DFT results

## NiB (I41/amd)
MACE-MPA-0 (machine-learned potential) results
energy of formation: -0.24 eV/atom
measured: NiB (orthorhombic, Cmcm): formation enthalpy = -46.4 kJ/mol (298 K)

## MgLaCuGa (F-43m), Mg-site Cd, 1/8 substitution
DFT (r2SCAN) results
substitution energy: 0.08 eV

## BeTl₂SiTe₄, (100)-oriented film, about 8 Å thick, orientation given in the ordered crystal's axes, with selenium in place of the outermost tellurium
BEEF-vdW results
calculated band gap: 0.75 eV

## Cd7HgS7Se (R3m)
vdW-DF-cx results
calculated gap between filled and empty levels: 0.138 eV

## Mg₃AlSc₂Cd₂ (Immm)
r²SCAN-L results
energy of formation: -0.20 eV/atom

## Ta₇Mo (P4/mmm), Mo-site Hf, 1/4 substitution
DFT (r2SCAN) results
density of states within about 0.4 eV of the Fermi level: 1.169 states/eV per atom

## MoPtPdNi(110) surface (P4mm), thickness t = 7.7 Å
r²SCAN+rVV10 results
surface energy: 2.72 J/m2

## MgTi (P4/nmm), (101) surface, 16.4 Å film
DFT-LDA results
calculated band gap: 0.00 eV

## corundum-type Ti2O3 (R-3c), F substituting for O, 4.17% F
DFT (r2SCAN) results
density of states within about 0.4 eV of the Fermi level: 0.562 states/eV per atom

## SrSnF₆(001) surface (Fm-3m), thickness t = 8.7 Å
DFT (r2SCAN) results
surface energy: 0.30 J/m2

## zirconium disulfide (R-3m), two-dimensional crystal, thickness of 3 layers
HISS results
electron affinity: 5.23 eV

## Sc2Al3Ge2, (100) film, about 10 Å thick (on the ordered crystal's own axes), with In for the outermost Al
mBEEF results
density of states within about 0.2 eV of the Fermi level: 0.455 states/eV per atom

## WSb₂S(110) surface (C2/m), thickness t = 12.5 Å
N12 results
remark: doubtful: the gap is so narrow that the bands may be crossed or inverted
calculated smallest direct gap: 0.127 eV

## PtPdS₄ (C2/m), S-site P (next to 2 Pd and 1 Pt), 1/24 substitution
SG4 results
calculated widest gap near the Fermi level: 0.323 eV
calculated gap between filled and empty levels: 0.000 eV

## Co4PtAl5 (P4/mmm), neutral Co-on-Al antisite (site 3 of 3), 40-atom cell, from the pure elements
r²SCAN+rVV10 results
defect formation energy: 1.38 eV

## Mg5Pt3 (P-1), neutral Pt vacancy (8-fold site), 32-atom cell, Pt-rich
hybrid DFT (HSE06) results
remark: doubtful: it includes the strain energy of another functional's geometry
defect formation energy: 1.93 eV